Calculated properties

Within DFT (r2SCAN), a random alloy of CaNi1.5Co0.5Ge2 [I4/mmm] is found to have a ΔHf of -0.52 eV atom⁻¹.
A random substitutional alloy of (TaₓTi₁₋ₓ)₂AlC (x = 0.25) [P6₃/mmc, hexagonal] was studied in DFT (r2SCAN), where its ΔHf equals -0.77 eV atom⁻¹.
Within r2SCAN+rVV10, orthorhombic CuGeO₃ [Pmma, orthorhombic] is found to have a ΔHf of -1.40 eV atom⁻¹.
Within r2SCAN+rVV10, Te2SO7 [Pmn21] is found to have a ΔHf of -1.27 eV atom⁻¹.
Within DFT (r2SCAN), a random substitutional alloy of Ir₁₋ₓRhₓ (x = 0.746) [Fm3̄m, cubic] is found to have a ΔHf of -0.02 eV atom⁻¹.
Within r2SCAN+rVV10, a random alloy of HgTe0.743S0.257 [F-43m] is found to have a ΔHf of -0.16 eV atom⁻¹.
Within DFT (r2SCAN), YbFe₂Si₂ [I4/mmm, tetragonal] is found to have a ΔHf of -0.48 eV atom⁻¹.
A random substitutional alloy of (CrₓFe₁₋ₓ)₂B (x = 0.75) [I4/mcm, tetragonal] was studied in DFT (r2SCAN), where its ΔHf equals -0.18 eV atom⁻¹.
C₁₂H₁₈Al₂Cl₆S₂ [C2/c, monoclinic] was studied in r2SCAN+rVV10, where its ΔHf equals -0.46 eV atom⁻¹.
A random substitutional alloy of TaₓMo₁₋ₓSi₂ (x = 0.222) [P6₂22, hexagonal] was studied in DFT (r2SCAN) (remark: Its Ta was calculated without spin, though such an ion may have a moment. In our three tests the state with spin was the lower, so these values may be a wrong state's), where its ΔHf equals -0.43 eV atom⁻¹.
A random substitutional alloy of NbVₓP₁₋ₓO₅ (x = 0.25) [Pnma, orthorhombic] was studied in DFT (r2SCAN), where its ΔHf equals -2.69 eV atom⁻¹.
Within r2SCAN+U, a random substitutional alloy of LaVₓSc₁₋ₓO₃ (x = 0.25) [Pnma, orthorhombic] is found to have a ΔHf of -3.75 eV atom⁻¹.